First-principles data

LaTiSbO6 (space group P312) by hybrid DFT (HSE06) -> computed minimum vertical gap between the valence and conduction bands 4.84 eV, computed E$_g$^SOC 4.68 eV, computed direct band gap with SOC 4.82 eV
Hf$_6$GaSn (space group #200) by DFT (r2SCAN) -> mean atomic volume 21 A^3/atom